Na2Ga2Se3Te (P3m1) | r²SCAN+D3(BJ) | average volume per atom 28.1 Å3/atom
Cd$_3$Hg$_2$Se$_5$ (I$\bar{4}$m2), under biaxial strain of -1.2% in the (110) plane | DFT-PBEsol | average volume per atom 28.4 Å3/atom
TaPt$_3$S$_6$Te$_2$ (P$\bar{6}$m2) | PBE+D3(BJ) | average volume per atom 19.3 Å3/atom
Sr$_2$TiIrS$_6$ (I4/m) | DFT-PBE | E$_{form}$ -1.17 eV atom⁻¹